Compound & Symmetry & Case & Method & Remark & Result \\
\hline
rutile VO$_2$ & P4$_2$/mnm & (100) slab, film 9.2 angstroms in thickness & LDA & - & mean density of states in a window of roughly ±0.2 eV centred on E$_F$ 0.465 states/eV per atom; spin polarisation near the Fermi level 78.86 %; maximum site-projected spin moment 1.313 μ_B \\
SnCuAg$_2$ & Pmn2$_1$ & - & r2SCAN & - & mean density of states in a window of roughly ±0.2 eV centred on E$_F$ 0.262 states/eV per atom \\
Hf2Zr2S5Se3 & Cm & sheet, 1 layer & PBE+D3(BJ) & - & mean NN distance 2.576 Å; separation of the outermost nuclei along the surface normal 3.309 Å; lattice constant a 3.676 Å; lattice constant b 12.69 Å \\
CdCl$_2$ & C2/m & Ga dopant on a Cd site, 1 out of 12 & rev-vdW-DF2 & - & substitutional energy 1.2 eV \\
BiIn$_7$Ag$_4$ & Amm2 & Cd dopant on an In site (site 2 of 5), with 3.57% cadmium & PBE & doubtful & mean density of states in a window of roughly ±0.4 eV centred on E$_F$ 0.378 states/eV per atom \\
AlGaBi$_2$O$_6$ & R3 & Ti dopant on a Bi site (site 1 of 2), 1 out of 8 & PBE0+D3(BJ)-ATM & - & calculated E$_{LUMO}$ − E$_{HOMO}$ 3.354 eV; total spin magnetic moment of the cell 1 μ_B; maximum site-projected spin moment 0.712 μ_B \\
PdTiSi$_2$ & P2$_1$/m & Nb dopant on a Ti site, with 12.5% niobium & PBEsol & doubtful: the average over energy may be far from the value at the Fermi level itself, and can even change the other way & mean density of states in a window of roughly ±0.4 eV centred on E$_F$ 0.406 states/eV per atom \\
Sn$_4$La & Cmcm & - & MACE-MPA-0 (machine-learned potential) & - & formation energy from the elements -0.5 eV/atom \\
ordered Sc$_{0.8}$In$_{0.2}$N & C2/m & (100) slab, film 9.2 angstroms in thickness & r2SCAN & - & electron work function 3.5 eV \\
V$_2$TiHfO$_8$ & C222 & - & PET-OMat-S (machine-learned potential) & doubtful: the cell and its end members may not have kept one structure & ΔE$_{mix}$ vs. I$\bar{4}$m2 TiVO$_4$ and I$\bar{4}$m2 HfVO$_4$ 0.278 meV/atom \\
CdZn2S3 & P3m1 & As substituting for S (next to 1 Cd and 3 Zn), 8.33% As & mBJ & - & total spin magnetic moment of the cell 1 μ_B; maximum site-projected spin moment 0.336 μ_B \\
layered MoLiO$_2$ & R$\bar{3}$m & - & LDA & - & mean density of states in a window of roughly ±0.2 eV centred on E$_F$ 0.241 states/eV per atom; average Fermi velocity 6.649 10⁵ m/s \\